compound	space group	theory	result
Sc2TiRh3	Cmmm	r2SCAN	ρ × λ (worst axis) 13.0 ×10⁻¹⁶ Ω m²
Mn-Co-Ga compound Mn$_2$CoGa	#44	r2SCAN	ρ × λ (worst axis) 130 ×10⁻¹⁶ Ω m²
Mn-Cu-Au compound MnCuAu$_2$	#123	r2SCAN	ρ × λ (worst axis) 9.84 ×10⁻¹⁶ Ω m²; transport spin polarization P$_t$ 35 %
shandite-type Pb$_2$Ni$_3$Se$_2$	-	r2SCAN	ρ × λ (worst axis) 38.4 ×10⁻¹⁶ Ω m²; transport spin polarization P$_t$ 25 %
Sc5Mg2NiPd2	P4/mbm	r2SCAN	ρ × λ (worst axis) 22.7 ×10⁻¹⁶ Ω m²
Zr-Au-Zn compound ZrAuZn	#187	r2SCAN	ρ × λ (worst axis) 21.3 ×10⁻¹⁶ Ω m²
Mg-Rh-Pt-In compound Mg$_4$RhPtIn$_2$	#187	r2SCAN	ρ × λ (worst axis) 17.5 ×10⁻¹⁶ Ω m²
Mg-Au-In compound MgAu$_5$In$_4$	#1	r2SCAN	ρ × λ (worst axis) 16.4 ×10⁻¹⁶ Ω m²
Pd-Au-Zn compound PdAu$_6$Zn$_8$	#148	r2SCAN	ρ × λ (worst axis) 14.7 ×10⁻¹⁶ Ω m²
Nb-Ni-Rh-Pt compound NbNiRhPt	#119	r2SCAN	ρ × λ (worst axis) 11.9 ×10⁻¹⁶ Ω m²
V3MoRu2	Cmmm	r2SCAN	ρ × λ (worst axis) 12.4 ×10⁻¹⁶ Ω m²
ordered Hf$_{0.2}$Ti$_{0.8}$Mn	#123	r2SCAN	ρ × λ (worst axis) 33.8 ×10⁻¹⁶ Ω m²; transport spin polarization P$_t$ -33 %
Y6Ni20P13	P-6	r2SCAN	ρ × λ (worst axis) 43.2 ×10⁻¹⁶ Ω m²
Sr-Pd-Ag compound Sr$_3$Pd$_2$Ag$_9$	#71	r2SCAN	ρ × λ (worst axis) 20.2 ×10⁻¹⁶ Ω m²
CrAlGeO$_6$	#102	r2SCAN+U	ρ × λ (worst axis) 157 ×10⁻¹⁶ Ω m²; transport spin polarization P$_t$ 100 %
Ni$_9$Ge$_2$As	#123	r2SCAN	ρ × λ (worst axis) 30.6 ×10⁻¹⁶ Ω m²